First-principles data

the aqueous cleavage of the Ge-Si bond of GeH(SiH3)(OH)-SiH3 (a cluster model of SiGe) by OH⁻, 3 further explicit waters, etchant at 1 mol/L, associative path by r2SCAN-D4/SMD//B3LYP-D4 (remark: this method missed its lab check) → relative free energy of the product complex (PC) at 25 °C, with the sum of the isolated reactants set to zero -5.0 kJ/mol
Ge(100)-(2×1):H with one H per dimer atom, butanethiol adsorbed, 1.28 nm² periodic slab model by transition-state theory on ωB97M-V//r2SCAN+rVV10 (remark: not checked against measurements) → log10 of the rate coefficient for molecular desorption in s⁻¹ at 150 °C 12.0, log10 of the rate coefficient for molecular desorption in s⁻¹ at 250 °C 12.9